Relaxed structures from a DFT study of atomic C adsorbed on Al-terminated γ-TiAl(110) precovered with 17.5 Al per nm²

They can include metastable forms and reference structures, such as a clean host or a free molecule. Learned potentials proposed many of the starting structures, and made any amorphous part.

A slab (Al72CTi36), relaxed in rev-vdW-DF2 with the first 48 atoms held:
109
Lattice="12.1905 0 0 -4.0635 11.2331 0 0 0 25" pbc="T T F"
Al 0 1.404 6
Al 4.064 1.404 6
Al 8.127 1.404 6
Al 0 4.212 6
Al 4.064 4.212 6
Al 8.127 4.212 6
Al 0 7.021 6
Al 4.064 7.021 6
Al 8.127 7.021 6
Al 0 9.829 6
Al 4.064 9.829 6
Al 8.127 9.829 6
Ti 2.032 0 7.404
Ti 6.095 0 7.404
Ti 10.159 0 7.404
Ti 2.032 2.808 7.404
Ti 6.095 2.808 7.404
Ti 10.159 2.808 7.404
Ti -2.032 5.617 7.404
Ti 2.032 5.617 7.404
Ti 6.095 5.617 7.404
Ti -2.032 8.425 7.404
Ti 2.032 8.425 7.404
Ti 6.095 8.425 7.404
Al 0 1.404 8.808
Al 4.064 1.404 8.808
Al 8.127 1.404 8.808
Al 0 4.212 8.808
Al 4.064 4.212 8.808
Al 8.127 4.212 8.808
Al 0 7.021 8.808
Al 4.064 7.021 8.808
Al 8.127 7.021 8.808
Al 0 9.829 8.808
Al 4.064 9.829 8.808
Al 8.127 9.829 8.808
Ti 2.032 0 10.212
Ti 6.095 0 10.212
Ti 10.159 0 10.212
Ti 2.032 2.808 10.212
Ti 6.095 2.808 10.212
Ti 10.159 2.808 10.212
Ti -2.032 5.617 10.212
Ti 2.032 5.617 10.212
Ti 6.095 5.617 10.212
Ti -2.032 8.425 10.212
Ti 2.032 8.425 10.212
Ti 6.095 8.425 10.212
Al 0.007 1.403 11.615
Al 4.064 1.404 11.616
Al 8.121 1.405 11.615
Al 0 4.212 11.624
Al 4.064 4.215 11.618
Al 8.127 4.208 11.623
Al -0.001 7.019 11.62
Al 4.065 7.022 11.62
Al 8.127 7.021 11.621
Al 0 9.827 11.618
Al 4.064 9.829 11.624
Al 8.127 9.833 11.623
Ti 2.046 -0.001 13.008
Ti 6.085 0.001 13.001
Ti 10.155 0.012 13.021
Ti 2.042 2.807 13.001
Ti 6.081 2.809 13.008
Ti 10.163 2.795 13.021
Ti 2.03 5.62 13.01
Ti 6.101 5.614 13.012
Ti 10.156 5.62 13.008
Ti -2.038 8.427 13.012
Ti 2.033 8.421 13.01
Ti 6.098 8.421 13.008
Al 0.025 1.405 14.343
Al 8.102 1.403 14.343
Al 4.064 1.404 14.387
Al 0.001 4.2 14.427
Al 4.063 4.199 14.425
Al 8.132 4.196 14.427
Al -0.009 7.018 14.416
Al 4.073 7.023 14.416
Al 8.127 7.02 14.427
Al 0 9.842 14.425
Al 4.063 9.841 14.427
Al 8.123 9.845 14.427
Al 10.162 2.917 15.815
Al 2.04 5.607 15.84
Al 6.083 5.577 15.843
Al 2.023 8.434 15.84
Al -2.019 8.464 15.843
Al 6.093 11.124 15.815
Al 2.002 0.022 15.891
Al 6.123 0.015 15.882
Al 2.004 2.793 15.881
Al 6.125 2.786 15.891
Al -2.029 5.656 15.878
Al 6.092 8.385 15.878
C 10.159 1.404 17.104
Al 4.064 1.404 17.299
Al 4.054 4.189 17.321
Al 4.047 6.983 17.313
Al 8.127 7.02 17.323
Al 0.016 7.057 17.313
Al 0.009 9.852 17.321
Al 0.087 4.27 17.363
Al 8.042 4.259 17.358
Al 3.977 9.771 17.363
Al 8.212 9.782 17.358
Al -0.124 1.41 17.523
Al 8.252 1.398 17.523

A slab (Al72CTi36), relaxed in rev-vdW-DF2 with the first 48 atoms held:
109
Lattice="12.1905 0 0 -4.0635 11.2331 0 0 0 25" pbc="T T F"
Al 0 1.404 6
Al 4.064 1.404 6
Al 8.127 1.404 6
Al 0 4.212 6
Al 4.064 4.212 6
Al 8.127 4.212 6
Al 0 7.021 6
Al 4.064 7.021 6
Al 8.127 7.021 6
Al 0 9.829 6
Al 4.064 9.829 6
Al 8.127 9.829 6
Ti 2.032 0 7.404
Ti 6.095 0 7.404
Ti 10.159 0 7.404
Ti 2.032 2.808 7.404
Ti 6.095 2.808 7.404
Ti 10.159 2.808 7.404
Ti -2.032 5.617 7.404
Ti 2.032 5.617 7.404
Ti 6.095 5.617 7.404
Ti -2.032 8.425 7.404
Ti 2.032 8.425 7.404
Ti 6.095 8.425 7.404
Al 0 1.404 8.808
Al 4.064 1.404 8.808
Al 8.127 1.404 8.808
Al 0 4.212 8.808
Al 4.064 4.212 8.808
Al 8.127 4.212 8.808
Al 0 7.021 8.808
Al 4.064 7.021 8.808
Al 8.127 7.021 8.808
Al 0 9.829 8.808
Al 4.064 9.829 8.808
Al 8.127 9.829 8.808
Ti 2.032 0 10.212
Ti 6.095 0 10.212
Ti 10.159 0 10.212
Ti 2.032 2.808 10.212
Ti 6.095 2.808 10.212
Ti 10.159 2.808 10.212
Ti -2.032 5.617 10.212
Ti 2.032 5.617 10.212
Ti 6.095 5.617 10.212
Ti -2.032 8.425 10.212
Ti 2.032 8.425 10.212
Ti 6.095 8.425 10.212
Al 0 1.407 11.613
Al 4.062 1.403 11.613
Al 8.127 1.4 11.615
Al 0 4.216 11.615
Al 4.065 4.213 11.613
Al 8.127 4.209 11.613
Al -0.008 7.028 11.63
Al 4.074 7.027 11.629
Al 8.127 7.036 11.636
Al -0.01 9.823 11.628
Al 4.072 9.822 11.629
Al 8.127 9.813 11.636
Ti 2.022 0.001 12.992
Ti 2.032 2.81 12.993
Ti 6.095 2.806 12.993
Ti 10.159 2.808 12.996
Ti 2.033 5.627 12.99
Ti 6.104 5.615 12.992
Ti 10.149 5.619 12.99
Ti 2.032 8.425 13
Ti 2.031 11.223 12.99
Ti 6.105 11.23 12.99
Ti -2.07 8.423 13.127
Ti 6.133 8.426 13.127
Al 0.001 1.422 14.412
Al 4.062 1.394 14.395
Al 8.122 1.388 14.401
Al 0.005 4.227 14.401
Al 4.065 4.222 14.395
Al 8.126 4.193 14.413
Al 0.009 7.03 14.396
Al 4.063 7.025 14.396
Al 8.122 6.991 14.415
Al 0.001 9.823 14.395
Al 4.053 9.819 14.396
Al 8.133 9.857 14.416
Al 2.047 2.82 15.822
Al 6.08 2.792 15.822
Al 10.159 2.805 15.798
Al 2.04 5.637 15.809
Al -2.015 5.689 15.774
Al 6.082 5.654 15.79
Al -2.019 11.19 15.79
Al 2.024 11.208 15.809
Al 6.079 11.154 15.774
Al 2.032 8.422 15.869
Al -2.392 8.437 16.291
Al 6.456 8.405 16.291
Al 8.122 1.254 17.319
Al 4.061 1.397 17.314
Al 0.011 1.655 17.32
Al 8.117 3.955 17.32
Al 4.066 4.213 17.314
Al 0.005 4.355 17.319
Al 4.121 6.997 17.282
Al -0.062 7.084 17.274
Al -0.057 9.847 17.282
Al 4.126 9.759 17.273
C 8.127 8.421 17.525
Al 8.134 6.521 17.583
Al 8.121 10.321 17.582

A slab (Al72CTi36), relaxed in rev-vdW-DF2 with the first 48 atoms held:
109
Lattice="12.1905 0 0 -4.0635 11.2331 0 0 0 25" pbc="T T F"
Al 0 1.404 6
Al 4.064 1.404 6
Al 8.127 1.404 6
Al 0 4.212 6
Al 4.064 4.212 6
Al 8.127 4.212 6
Al 0 7.021 6
Al 4.064 7.021 6
Al 8.127 7.021 6
Al 0 9.829 6
Al 4.064 9.829 6
Al 8.127 9.829 6
Ti 2.032 0 7.404
Ti 6.095 0 7.404
Ti 10.159 0 7.404
Ti 2.032 2.808 7.404
Ti 6.095 2.808 7.404
Ti 10.159 2.808 7.404
Ti -2.032 5.617 7.404
Ti 2.032 5.617 7.404
Ti 6.095 5.617 7.404
Ti -2.032 8.425 7.404
Ti 2.032 8.425 7.404
Ti 6.095 8.425 7.404
Al 0 1.404 8.808
Al 4.064 1.404 8.808
Al 8.127 1.404 8.808
Al 0 4.212 8.808
Al 4.064 4.212 8.808
Al 8.127 4.212 8.808
Al 0 7.021 8.808
Al 4.064 7.021 8.808
Al 8.127 7.021 8.808
Al 0 9.829 8.808
Al 4.064 9.829 8.808
Al 8.127 9.829 8.808
Ti 2.032 0 10.212
Ti 6.095 0 10.212
Ti 10.159 0 10.212
Ti 2.032 2.808 10.212
Ti 6.095 2.808 10.212
Ti 10.159 2.808 10.212
Ti -2.032 5.617 10.212
Ti 2.032 5.617 10.212
Ti 6.095 5.617 10.212
Ti -2.032 8.425 10.212
Ti 2.032 8.425 10.212
Ti 6.095 8.425 10.212
Al 0 1.389 11.636
Al 4.053 1.398 11.629
Al 8.136 1.397 11.63
Al 0 4.215 11.613
Al 4.062 4.212 11.613
Al 8.127 4.208 11.615
Al 0 7.025 11.615
Al 4.065 7.021 11.613
Al 8.127 7.018 11.613
Al -0.008 9.836 11.63
Al 4.074 9.835 11.629
Al 8.127 9.844 11.636
Ti 6.095 0 12.999
Ti 2.023 2.809 12.992
Ti 6.094 2.798 12.991
Ti 10.168 2.805 12.99
Ti -2.032 5.617 12.997
Ti 2.032 5.619 12.993
Ti 6.095 5.614 12.993
Ti -2.041 8.428 12.99
Ti 2.033 8.435 12.991
Ti 6.104 8.424 12.992
Ti 10.196 0.001 13.127
Ti -2.07 11.232 13.127
Al 0.005 1.434 14.414
Al 4.065 1.399 14.396
Al 8.118 1.394 14.397
Al 0.001 4.231 14.413
Al 4.062 4.203 14.395
Al 8.122 4.197 14.401
Al 0.005 7.036 14.401
Al 4.065 7.03 14.395
Al 8.126 7.002 14.413
Al 0.009 9.84 14.397
Al 4.063 9.834 14.396
Al 8.122 9.8 14.415
Al 10.142 2.734 15.775
Al 2.045 2.769 15.789
Al 6.087 2.785 15.81
Al -2.032 5.617 15.799
Al 2.047 5.631 15.822
Al 6.08 5.602 15.822
Al 2.04 8.448 15.81
Al -2.014 8.5 15.774
Al 6.082 8.464 15.789
Al 6.095 0 15.868
Al 1.674 0.016 16.282
Al 6.453 11.217 16.283
Al 8.187 1.337 17.275
Al 4.007 1.424 17.283
Al 8.121 4.066 17.32
Al 4.06 4.209 17.315
Al 0.011 4.467 17.321
Al 8.116 6.766 17.321
Al 4.066 7.024 17.315
Al 0.006 7.167 17.32
Al 4.12 9.809 17.283
Al -0.06 9.896 17.275
C 0.001 0 17.512
Al -0.006 1.899 17.579
Al 8.134 9.334 17.579

A slab (Al72CTi36), relaxed in rev-vdW-DF2 with the first 48 atoms held:
109
Lattice="12.1905 0 0 -4.0635 11.2331 0 0 0 25" pbc="T T F"
Al 0 1.404 6
Al 4.064 1.404 6
Al 8.127 1.404 6
Al 0 4.212 6
Al 4.064 4.212 6
Al 8.127 4.212 6
Al 0 7.021 6
Al 4.064 7.021 6
Al 8.127 7.021 6
Al 0 9.829 6
Al 4.064 9.829 6
Al 8.127 9.829 6
Ti 2.032 0 7.404
Ti 6.095 0 7.404
Ti 10.159 0 7.404
Ti 2.032 2.808 7.404
Ti 6.095 2.808 7.404
Ti 10.159 2.808 7.404
Ti -2.032 5.617 7.404
Ti 2.032 5.617 7.404
Ti 6.095 5.617 7.404
Ti -2.032 8.425 7.404
Ti 2.032 8.425 7.404
Ti 6.095 8.425 7.404
Al 0 1.404 8.808
Al 4.064 1.404 8.808
Al 8.127 1.404 8.808
Al 0 4.212 8.808
Al 4.064 4.212 8.808
Al 8.127 4.212 8.808
Al 0 7.021 8.808
Al 4.064 7.021 8.808
Al 8.127 7.021 8.808
Al 0 9.829 8.808
Al 4.064 9.829 8.808
Al 8.127 9.829 8.808
Ti 2.032 0 10.212
Ti 6.095 0 10.212
Ti 10.159 0 10.212
Ti 2.032 2.808 10.212
Ti 6.095 2.808 10.212
Ti 10.159 2.808 10.212
Ti -2.032 5.617 10.212
Ti 2.032 5.617 10.212
Ti 6.095 5.617 10.212
Ti -2.032 8.425 10.212
Ti 2.032 8.425 10.212
Ti 6.095 8.425 10.212
Al 0.015 1.406 11.614
Al 4.063 1.395 11.639
Al 8.112 1.403 11.611
Al 0.01 4.218 11.614
Al 4.06 4.207 11.624
Al 8.119 4.22 11.613
Al 0.003 7.022 11.624
Al 4.053 7.011 11.614
Al 8.135 7.01 11.613
Al 0.001 9.835 11.639
Al 4.049 9.823 11.613
Al 8.142 9.826 11.612
Ti 6.095 11.23 12.913
Ti 2.036 2.805 13.021
Ti 6.094 2.795 13.011
Ti 10.155 2.822 12.96
Ti -2.019 5.614 13.038
Ti 2.032 5.613 13.044
Ti 6.083 5.612 13.04
Ti -2.03 8.431 13.012
Ti 2.028 8.421 13.021
Ti 6.098 8.404 12.961
Ti 2.003 0.001 13.066
Ti 2.061 11.225 13.064
Al 0.002 1.423 14.389
Al 4.066 1.369 14.412
Al 8.123 1.41 14.387
Al 0.043 4.233 14.418
Al 8.084 4.215 14.402
Al 4.021 6.993 14.418
Al 8.17 7.012 14.402
Al 4.06 9.803 14.387
Al 8.13 9.817 14.389
Al -0.001 9.858 14.412
Al 4.065 4.174 14.452
Al -0.001 7.052 14.452
Al 6.094 11.229 15.486
Al 10.165 3.061 15.673
Al 6.09 8.165 15.674
Al 6.087 2.692 15.859
Al 2.042 2.8 15.864
Al 6.081 5.45 15.907
Al 2.032 5.612 15.927
Al -2.017 5.776 15.906
Al 2.022 8.424 15.865
Al -2.023 8.535 15.859
Al 1.836 0.044 16.061
Al 2.223 11.182 16.056
Al -0.477 1.442 17.344
Al 4.064 1.382 17.319
Al 8.591 1.431 17.327
Al -0.004 9.843 17.32
Al 4.535 9.78 17.342
Al 7.659 9.799 17.332
Al -0.041 4.195 17.358
Al 4.058 4.17 17.37
Al 8.175 4.18 17.357
Al 4.105 7.028 17.359
Al 8.08 7.049 17.356
Al 0.006 7.055 17.371
C 6.089 11.229 17.503
